{"formula": "L12 FePt3", "case": "+0.8% (001) biaxial strain", "xc": "PET-OMat-S (machine-learned potential)", "remark": "not the ground state", "elastic strain energy [meV atom⁻¹]": 1.371, "mean biaxial stress (tension positive) [GPa]": 1.795}
{"formula": "HfZrNiS4", "sg": "No. 8", "case": "+1% (001) biaxial strain", "xc": "PET-OMat-S+D3(BJ) (machine-learned potential)", "elastic strain energy [meV atom⁻¹]": 2.060, "mean biaxial stress (tension positive) [GPa]": 1.737}
{"formula": "LuMoO4Cl", "sg": "No. 2", "case": "+2% (001) biaxial strain", "xc": "optPBE-vdW", "elastic strain energy [meV atom⁻¹]": 5.848, "mean biaxial stress (tension positive) [GPa]": 2.821}
{"formula": "Cu4Zr2Se3S3", "sg": "Cm", "case": "-4.5% biaxial strain in the (001) plane, other dimensions held", "xc": "DFT (r2SCAN)", "elastic strain energy [meV atom⁻¹]": 43.22, "mean biaxial stress (tension positive) [GPa]": -8.396}